Within HSE06, Cl_i diffusion in zinc-blende GaAs (space group F-43m) (path: the lowest for long-range travel, charge -1) is found to have a migration barrier of 0.86 eV.